DFT results

[PBEsol on r2SCAN geometries] Al₃Sc (Pm3̄m, #221), cadmium incorporated on the aluminum sublattice (Cd_Al) (remark: not checked against measurements): solution energy (against bulk Cd and bulk Al) = 0.34 eV
[rev-vdW-DF2 on r2SCAN+rVV10 geometries] single Sc atom on freestanding pristine monolayer GaSe (remark: not checked against measurements; a trap on the path costs more to leave): barrier to pass through the sheet from where it lands = 0.90 eV
[LAK on r2SCAN geometries] amorphous Ga-Zn oxide (Ga:Zn = 5:1), Ga atom (neighbours O at 1.87, 1.88 and 1.90 Å; nearest metal Ga at 2.86 Å; 1.7 Å from the defect) with the most spin in its sphere at an O vacancy with one H 2.9 Å away (charge 0; as H on metal; the missing O was bonded to 3 Ga; the metals nearest to the vacant site are Ga at 1.7 Å, Ga at 1.8 Å, Ga at 2.2 Å, Ga at 3.4 Å and Ga at 3.4 Å) (remark: a learned potential made the glass; this form is never the stable one in HSE06): net s spin on the atom (in its PAW sphere) = 0.123 electrons, net p spin on the atom (in its PAW sphere) = 0.108 electrons, net d spin on the atom (in its PAW sphere) = 0.010 electrons
[HSE06 ΔSCF on r2SCAN geometries] AlN, magnesium–titanium defect pair (Mg_Al–Ti_Al), charge 0, atom: Mg with 4 N at 2.01 to 2.07 Å, part of the defect (remark: such values missed their lab check, which had only other elements; the frozen core may make Mg's shifts 10 to 20% too large): core-level Mg 2p binding-energy shift (relative to Mg on Al's site at charge -1) = 0.66 eV
[r2SCAN+rVV10] InGaZnO₄ (amorphous), reaction Zn-O + H2S → Zn-SH + H-O of one molecule with one Zn-O bond, one 1.92 Å bond taken as typical, Zn (attacked, 4 O neighbours) and O (leaving, 1 Ga, 1 Zn and 1 In neighbours at 110° and 113° to the bond) (remark: this method missed its lab check on reaction energies; a learned potential made the glass; other bonds change too; the search is unsure in glasses with a metal): reaction energy (from the free gas and the empty glass, negative if favourable) = 0.90 eV
[r2SCAN ΔSCF on r2SCAN+rVV10 geometries] dried amorphous SiO2, with strained, exposed Si and 1.4 free OH per nm², C atom (bonded to 3 H and C; 3.8 Å above the adsorbate-free surface's top heavy atom; one of 2 alike) of intact adsorbed SiH2(NEt2)2, coverage 0.69 per nm² (remark: its lab check passed, but had no case like this; one small patch, and a learned potential made the glass; the surface is metastable, as it has a lower form; at best metastable, as a reacted form is lower): core-level C 1s binding energy (from the vacuum level of the adsorbate-free surface, calibrated to one measured line) = 291.27 eV
[r2SCAN+rVV10] clean (111) surface of iridium, loss peak (mostly the C-H stretch of CH3 bonded to N; the 2nd highest in wavenumber of 3 such) in the infrared difference spectrum (after less before, reacting groups only, field normal to the surface, 20 cm-1 line width) of the step NMe2* + H* → HNMe2 (earlier: HNMe2 dissociates at a bond to H), cell covering 1.0 square nanometres (remark: not checked against measurements; the product may have lower forms): infrared intensity lost (per cell, as that of one line of the same height) = 1.5 km/mol
[HSE06] alpha-quartz GeO2 (P3121), Al on Ge's site next to Y on Ge's site, in its lowest form at each charge (remark: the supercell may bias an open shell's anisotropy; not checked against measurements): lowest principal value of the elastic dipole (positive if it expands the crystal) (charge -1, Fermi level at the valence band top) = 3.8 eV, middle principal value of the elastic dipole (positive if it expands the crystal) (charge -1, Fermi level at the valence band top) = 5.4 eV, highest principal value of the elastic dipole (positive if it expands the crystal) (charge -1, Fermi level at the valence band top) = 9.8 eV
[r2SCAN] HfN (Fm3̄m, #225), under [110] uniaxial tensile stress (remark: past the first instability in r2SCAN): transverse strain (perpendicular to the load and to [001], at 35% tensile strain) = -5.9 %, transverse strain (perpendicular to the load and to [001], at 37.5% tensile strain) = -5.6 %, transverse strain (perpendicular to the load and to [001], at 40% tensile strain) = -5.4 %, transverse strain (perpendicular to the load and to [001], at 42.5% tensile strain) = -5.1 %, transverse strain (perpendicular to the load and to [001], at 45% tensile strain) = -4.8 %
[r2SCAN-D4//ωB97X-D3(BJ)] gas-phase formation of MoO(PH₂)Cl₃ and HCl from MoOCl₄ and PH₃ by protonolysis (remark: the same calculation in ωB97M-V missed its lab check on transition metals' reaction enthalpies): reaction enthalpy at 298 K = 42.9 kJ/mol
[RPBE//rev-vdW-DF2] SiHCl₃* → SiCl₃* + H* on C-precovered, Si-terminated Mo₃Si(110) (8.9 C/nm²), 1.35 nm² of surface per periodic cell (remark: not checked against measurements; the surface itself rearranges; an adsorbed state may be short-lived; may include a further rebuilding of the surface): reaction energy (each species adsorbed separately) = -1.04 eV
[rev-vdW-DF2] H at a subsurface interstitial site of Ti(0001), 1.9 H atoms/nm², lowest-energy site 2.15–4.3 Å below the surface (remark: magnetic, but relaxed without spin): absorption energy (H taken from gaseous ½ H2, negative if exothermic) = -0.52 eV